Formula  Symmetry  System  Functional  Result
HgK₆Se₄  P6₃mc  -  r2SCAN+rVV10 and r2SCAN  C11 39.2 GPa; C12 19.3 GPa; C13 15.6 GPa; C33 22.4 GPa; C44 9.7 GPa
MgZr2O5  Cmcm  at 300 K  r2SCAN  cutoff frequency for 50% of the phonon heat transport in 100 nm grains 91 cm^-1; cutoff frequency for 90% of the phonon heat transport in 100 nm grains 299 cm^-1
In₂PbS₄  Pnma  -  r2SCAN  high-frequency dielectric constant ε∞ 9.11; ε_ion 41.7; optical refractive index 3.02; refractive index anisotropy (Δn) 0.015; reflectance in the transparent region below the gap 0.252; optical polarizability 27.6 Å³ per formula unit
tr3-calcium disilicide  -  -  r2SCAN  plasma frequency 2.1 eV; vF,rms 0.37 ×10⁶ m/s; logarithmic moment ωln of the Eliashberg function 27 meV; coupling-weighted RMS phonon energy 33 meV; λ⟨ω²⟩ 150 meV²; phonon energy at which the cumulative electron-phonon coupling λ(ω) reaches half its total 28 meV